Calculated properties

4H-SiC (P63mc), O on C's site, 4H polytype, hexagonal (h) C site, charge +1, 1 unpaired electron, no free-carrier scattering, 1e20 defects/cm³ by PBEsol (partly with r²SCAN force constants) + T-matrix and Boltzmann transport (remark: the same calculation in r2SCAN missed its lab check on dopants that give free carriers; the defect's scattering is probably a little low; leaves out scattering by the defect's spin or reorientation; from a small supercell, whose images affect the defect strongly) → mean phonon-defect scattering rate at 2 THz (force-constant perturbation only) 0.53 ns⁻¹, mean phonon-defect scattering rate at 3 THz (force-constant perturbation only) 3.5 ns⁻¹, mean phonon-defect scattering rate at 4 THz (force-constant perturbation only) 18 ns⁻¹, mean phonon-defect scattering rate at 6 THz (force-constant perturbation only) 140 ns⁻¹, mean phonon-defect scattering rate at 8 THz (force-constant perturbation only) 110 ns⁻¹, mean phonon-defect scattering rate at 12 THz (force-constant perturbation only) 80 ns⁻¹
β-Ga₂O₃ (C2/m, monoclinic), Ga-site Co, neutral defects on octahedrally coordinated Ga sites at 1×10²⁰ cm⁻³ by HSE06 (partly with r²SCAN force constants) + T-matrix and Boltzmann transport (remark: the same calculation in r2SCAN missed its lab check) → mean phonon-defect scattering rate at 1.5 THz (force-constant perturbation only) 0.33 ns⁻¹, mean phonon-defect scattering rate at 2 THz (force-constant perturbation only) 1.2 ns⁻¹, mean phonon-defect scattering rate at 3 THz (force-constant perturbation only) 4.5 ns⁻¹, mean phonon-defect scattering rate at 4 THz (force-constant perturbation only) 22 ns⁻¹, mean phonon-defect scattering rate at 6 THz (force-constant perturbation only) 47 ns⁻¹